Computed values

At the DFT-LDA level, the (110) surface of Fe2CoPd [P4/mmm] (7.8 Å film) (remark: doubtful: it includes the strain energy of another functional's geometry) shows a surface energy γ of 2.68 J/m². According to DFT-LDA, the (0001) rhombohedral YOF surface [R-3m] (18.8 Å thin film) (remark: doubtful: it includes the strain energy of another functional's geometry) has a surface energy γ of 1.29 J/m². At the DFT (PBE) level, the (100) surface of CoPtGeSi [P21] (8.9 Å film) shows a surface energy γ of 0.59 J/m². According to MACE-MPA-0 (machine-learned potential), the (11-20) surface of MgZnO2 [R-3m] (6.1 Å film) has a surface energy γ of 1.66 J/m². According to DFT (PBEsol), the (100) tetragonal Ga3Fe surface [P4_2/mnm] (12.4 Å thin film) (remark: doubtful) has a surface energy γ of 2.05 J/m². At the SCAN level, the (001) cubic MgO surface [Fm-3m] (12.6 Å thin film) (remark: doubtful: it includes the strain energy of another functional's geometry) shows a surface energy γ of 1.16 J/m². Experimentally, it has a surface energy of 1.2 J/m² ((001) face, extrapolated to 0 K, cleavage or contact angle). At the DFT (PBEsol) level, the (11-20) trigonal Al2InP2As surface [P3m1] (8.0 Å thin film) shows a surface energy γ of 0.78 J/m². According to PW91, the (11-20) surface of MoP [P-6m2] (4.9 Å film) (remark: doubtful: it includes the strain energy of another functional's geometry) has a surface energy γ of 2.17 J/m². According to SevenNet-l3i5 (machine-learned potential), the (100) orthorhombic Ga2AlN3 surface [Imm2] (7.9 Å thin film) has a surface energy γ of 1.89 J/m². At the DFT (PBEsol) level, the (001) tetragonal Nb4TaN5 surface [I4/m] (8.7 Å thin film) shows a surface energy γ of 1.39 J/m². According to DFT (PBE), the (11-20) trigonal GaInAsSb surface [P3m1] (4.4 Å thin film) has a surface energy γ of 0.24 J/m². At the DFT (PBE) level, the (11-20) surface of RhCo [R-3m] (6.6 Å film) shows a surface energy γ of 2.20 J/m².